At the r2SCAN level, monoclinic ordered PbS0.25Te0.75 [C2/m] shows a mean distance d_avg of the 4 nearest atoms from the Pb site of 3.171 angstrom.